ordered SrSi0.25Ge0.75 in Cm
functional: LDA
electronic DOS in a window of about ±0.2 eV centered on the Fermi energy: 0.393 states/eV per atom

HfAuZn4 in F-43m
functional: LDA
electronic DOS in a window of about ±0.2 eV centered on the Fermi energy: 0.793 states/eV per atom